Calculated properties

When a freestanding (011)-oriented ZrO2 thin film 8 cation layers thick, cut from the ferroelectric orthorhombic Pca2_1 phase (polar axis c, with 1 × (O²⁻ added on the positive face and O²⁻ taken off on the negative face) per 38 Å² cell) is calculated with LDA on r²SCAN+rVV10 geometries (remark: not checked against measurements; includes the effect of the field from its faces' net charge; it may have no barrier to the lower form; rough, as the bare film leaves this phase; only metastable), the energy change from the bare film (per pair of charges put on the faces, negative if favorable) is 1.913 eV.
When Pt on Hf's site in HfZrO4 [Pc] (net spin 1 μB at charge -1 and 0 μB at charge -2, in a metastable form at charge -2) is calculated with HSE06 (remark: one vibration describes it poorly; the host also self-traps holes; such values missed their lab check), the emission width at 0 K (hole capture at charge -2) is 0.48 eV.
We ran PBEsol on HSE06 geometries on the vacancy-titanium pair (V_Si–Ti_Si) in 4H-silicon carbide (4H polytype, charge -2, spin 1, on the hexagonal site of Si and the quasi-cubic site of Si, about Cs symmetry, nucleus: Si with 4 C at 1.83 to 1.91 Å, 1.83 Å from the atom with the most spin, mean of 2 alike, the 3rd highest in isotropic coupling's size of 3 such) and found that its net spin on the atom (in its Voronoi cell) is 0.015 electrons.
We ran r²SCAN+rVV10 on polar orthorhombic (Pca21) ZrO2 with Zn on 6.25% of the cation sites and compensating vacancies on 3.12% of the O sites (stress-free, one quasi-random Zr30Zn2O62 cell, uniform polarization reversal with oxygen crossing the cation planes, through Pbcm) (remark: includes an atom's hop to another site) and found that its mean travel of the anions relative to the cations is 0.783 Å and its effective charge of an anion over its travel is -2.01 e.
We ran r2SCAN on Si (Fd-3m) with N on 1.85% of the Si sites (9.2×10²⁰ cm⁻³) (periodic array of neutral dopants, at the undoped r2SCAN lattice, site symmetry 3m, no spin-orbit coupling) (remark: not checked against measurements; another form is close in energy, and other methods may prefer it) and found that its calculated mean energy of the minority-spin impurity band in the gap (above the valence band edge) is 0.73 eV, its calculated bottom of the minority-spin impurity band in the gap (above the valence band edge) is 0.11 eV, its calculated top of the minority-spin impurity band in the gap (above the valence band edge) is 1.02 eV, its filling of the minority-spin impurity band in the gap is 2 %, its share on N of the minority-spin impurity band in the gap is 14 % and its share on N's neighbors of the minority-spin impurity band in the gap is 36 %.
When ZnRhLa [Pnma] (geometry optimized at the r²SCAN level, axis convention b < a < c) is calculated with r2SCAN, the ballistic conductance per area (across the (111) plane) is 0.369 ×10¹⁵ S/m².
When an ordered monolayer of the carboxylic acid C5H10O2 (R-COOH → RCOO* + ½ H2, R = butyl) on clean Au(111) single-crystal surface (areal density 4.58 nm⁻², 1-molecule supercell) is calculated with rev-vdW-DF2 (remark: not checked against measurements; without the herringbone reconstruction), the reaction energy per molecule (from the uncoated surface and the gas, negative if favourable) is 0.00 eV, the reaction energy per area (from the uncoated surface and the gas, negative if favourable) is 0.0 eV/nm² and the work function of the uncoated surface is 5.44 eV.
We ran r2SCAN on the coherent twin boundary on (111) in ZnS [F-43m] (a rotation twin, with 2×10²⁰ free holes per cm³) (remark: not checked against measurements) and found that its fault energy is 6.0 mJ/m².
When gaseous RuCl(CO)3⁻ (singlet, anion of: tricarbonylchlororuthenium) is calculated with ωB97X-D3(BJ), the zero-point energy is 0.705 eV, the lowest harmonic wavenumber is 48 cm-1 and the highest harmonic wavenumber is 2100 cm-1.
When the reaction CHO2* → H* + CO2 at a full inhibitor layer of HCOOH (bound by HCOOH → CHO2* + ½ H2; 7.4 per nm²) on bare W(110) (1.48 nm² cell) is calculated with transition-state theory on optB88-vdW//r²SCAN+rVV10 (remark: r2SCAN+rVV10 missed its lab check on layers' densities and losses; a higher saddle may lie on the way), the Arrhenius activation energy of the forward reaction (250 °C) is 1.48 eV, the log10 of the rate constant of the forward reaction in s⁻¹ (250 °C) is -0.5 and the log10 of the reverse rate constant in s⁻¹ (250 °C) is 4.2.
When MoBr4 on the (110) surface of molybdenum precovered with 14.3 zinc atoms per nm² (surface cell area 1.12 nm²) is calculated with rev-vdW-DF2, the shortest bond from adsorbate Mo to surface Zn is 2.56 Å, the shortest bond from adsorbate Br to surface Zn is 2.58 Å and the Mo-Br bond length within the adsorbate is 2.59 Å.
When the aqueous conversion of [Zn(H3SiO4)(OH)(H2O)4] (octahedral, singlet, ligand bound by 1 O, protonated at O ×3) to [Zn(H3SiO4)(OH)(H2O)2] (tetrahedral, singlet, ligand bound by 1 O, protonated at O ×3) (balanced by liquid water; ligand, in any protonation state: silicate) is calculated with LC-ωPBE-D3(BJ)/SMD//B3LYP-D4 with no outer waters (remark: not checked against measurements), the standard Gibbs energy change at 25 °C is -22.2 kJ/mol.